Calculated properties

an isolated pair of neutral Ne and Ta atoms, lowest electronic state found, head-on collision, by centre-of-mass energy
functional: scalar-relativistic PBE0
remark: not checked against measurements
turning-point distance for a collision energy of 1000 eV: 0.509 angstrom
turning-point distance for a collision energy of 3000 eV: 0.3489 angstrom

an isolated pair of neutral Co and Ag atoms, lowest electronic state found, head-on collision, by centre-of-mass energy
functional: scalar-relativistic ωB97M-V
remark: not checked against measurements
turning-point distance for a collision energy of 1000 eV: 0.607 angstrom
turning-point distance for a collision energy of 3000 eV: 0.4343 angstrom

neutral Ca atom interacting with a neutral Mn atom in vacuum, lowest state found, impact parameter b = 0, vs. E$_{cm}$
functional: scalar-relativistic MP2
remark: not checked against measurements
turning-point distance for a collision energy of 100 eV: 0.905 angstrom
turning-point distance for a collision energy of 300 eV: 0.694 angstrom
turning-point distance for a collision energy of 1000 eV: 0.4941 angstrom
turning-point distance for a collision energy of 3000 eV: 0.3303 angstrom

neutral Ti atom interacting with a neutral Pt atom in vacuum, lowest state found, impact parameter b = 0, vs. E$_{cm}$
functional: scalar-relativistic CCSD(T)
remark: not checked against measurements; lacks spin-orbit coupling, which matters here
turning-point distance for a collision energy of 1 eV: 1.640 angstrom
turning-point distance for a collision energy of 3 eV: 1.588 angstrom
turning-point distance for a collision energy of 10 eV: 1.469 angstrom
turning-point distance for a collision energy of 30 eV: 1.301 angstrom
turning-point distance for a collision energy of 100 eV: 1.069 angstrom